Simulation summary

Formula	Space group	Method	Calculated lowest direct bandgap [eV]
CaAg2SnSSe3	P1	DFT-HSE06	1.286